Simulation summary

* Fm-3m Ag(100) on I4/mcm TlSe(110), fit 3: r2SCAN+rVV10 (remark: this method failed a lab check: work of separation) separation work 0.804 J/m2
* I4/mmm NbPd3(001) on Pnma CaZrO3(010): r2SCAN+rVV10 d_min (film–substrate) 2.00 Å, interfacial dipole energy 1.68 eV
* CoGa(110) deposited on K2O(111): r2SCAN+rVV10 with HSE06 band edges (remark: this method failed a lab check: a barrier's change between two metals on one substrate) n-type barrier height 2.56 eV, p-type barrier height 0.650 eV
* Zn2SnO4(100) [spinel (110)] covered by AlSb(110): r2SCAN+rVV10 with HSE06 band edges hole barrier from AlSb into Zn2SnO4 2.34 eV, electron barrier from Zn2SnO4 into AlSb 1.08 eV
* film of TiS2(0001) on hexagonal CdSe(0001)A: r2SCAN+rVV10 separation work 0.363 J/m2, d_min (film–substrate) 2.92 Å, interfacial dipole energy 0.236 eV
* monolayer CdI2 stacked on monolayer PtSeS: r2SCAN+rVV10 Eb 11.8 meV Å⁻², d_interlayer 3.52 Å, interface dipole potential step -0.167 eV
* HgMgSe2(110) [I-42d, No. 122]: r2SCAN IP 6.08 eV
* P63/mmc Hf2S(0001) on Fm-3m SrTe(100), fit 2: r2SCAN+rVV10 d_min (film–substrate) 2.95 Å, interfacial dipole energy 2.01 eV